| Formula | Space group | Theory | Result |
|---|---|---|---|
| rhombohedral Cd$_{4}$HgSSe$_{4}$ | R3m, rhombohedral | Stillinger-Weber (force field) | V/N 27 Å³ per atom |
| Hf4ZrSc3Si4Ge4 | Cm | SevenNet-l3i5 (machine-learned potential) | VRH shear modulus G 49.72 GPa; Young's modulus (Voigt–Reuss–Hill average) 130.8 GPa; maximum phonon frequency at Γ (simulation cell) 361.7 cm^-1; ΔH$_{mix}$ relative to HfZrSiGe (Pmn21) and HfScSiGe (Pmn21) -0.362 meV atom⁻¹ |